First-principles data

Task: estimate the r2SCAN+rVV10 result for the etch step SF6(g) → 4 F (each on 3 Mo) + SF2 (on 2 Mo) (SF6 breaking its S-F bond) on bare molybdenum (110) facet (surface area of 1.12 nm² per cell).
Answer: TS Bader partial charge on the reacting Mo atom 0.06 e, TS Bader partial charge on the reacting S atom 3.73 e and TS Bader partial charge on the reacting F atom -0.67 e